First-principles data

Task: estimate the GGA-PBE result for HgZnSTe (R3m) (at 4 GPa).
Answer: lattice constant a 4.204 Å, lattice constant c 20.45 Å, density 6.774 g/cm³, mean distance to the nearest neighbour 2.438 Å, shortest distance from Te to its first shell of neighbours 2.589 Å and longest distance from Te to its first shell of neighbours 2.768 Å